Calculated properties

With DFT-PBE, we obtain for 4H-germanium (0001) (19.7 Å thick hydrogen-passivated film) (remark: doubtful: it includes the strain energy of another functional's geometry) a surface energy γ relative to the bulk crystal and gas-phase H2 of 0.282 J m⁻².